* HgO8ScTc2 (space group P-3m1): r2SCAN+rVV10 ΔEf -1.78 eV/atom
* Mg6MnO8V (space group P4/mmm): r2SCAN+U ΔEf -2.78 eV/atom
* CuMg3Zn2 (space group Cmmm): r2SCAN ΔEf -0.07 eV/atom
* CuV (space group P21/m): r2SCAN ΔEf 0.06 eV/atom
* Br3Cd2Cl4Rb3 (space group Immm): r2SCAN+rVV10 ΔEf -1.72 eV/atom
* Na2Ca2OsO6 (space group C2/m): r2SCAN ΔEf -2.11 eV/atom
* CdSbS2Cl (space group Pnma): r2SCAN ΔEf -0.74 eV/atom
* Ag3S2Se2Sn (space group C2): r2SCAN+rVV10 ΔEf -0.21 eV/atom
* Cl5Cr3F (space group Cmmm): r2SCAN+U+rVV10 ΔEf -1.52 eV/atom
* BaNp3O12Tl2 (space group R-3m): r2SCAN ΔEf -2.55 eV/atom
* InMg2Sn2 (space group P4/mbm): r2SCAN ΔEf -0.02 eV/atom
* Br5CuK2Mg (space group Cmc21): r2SCAN+rVV10 ΔEf -1.52 eV/atom
* Cs2LiWF6 (space group Pmmn): r2SCAN+U ΔEf -2.90 eV/atom
* C11H11ClNO5Re (space group Pc): r2SCAN+rVV10 ΔEf -0.39 eV/atom
* Ga3Pt4SiY2 (space group P-4m2): r2SCAN ΔEf -1.06 eV/atom
* C11H12F3NO2 (space group P21): r2SCAN+rVV10 ΔEf -0.45 eV/atom
* NiAuGa4 (space group P4/mmm): r2SCAN ΔEf -0.29 eV/atom
* CaF6LiRu (space group P-31c): r2SCAN ΔEf -2.94 eV/atom
* CaGa4Se7 (space group Pmn21): r2SCAN+rVV10 ΔEf -0.92 eV/atom
* C7H14N4O5S (space group P1): r2SCAN+rVV10 ΔEf -0.38 eV/atom
* GeLa2O8W (space group I-4): r2SCAN ΔEf -2.93 eV/atom
* AlGaRh2 (space group P4/mmm): r2SCAN ΔEf -0.95 eV/atom
* Ag2Br3Cl6 (space group C2/c): r2SCAN+rVV10 ΔEf -0.34 eV/atom
* Ba2SeCl2 (space group P-3m1): r2SCAN+rVV10 ΔEf -2.74 eV/atom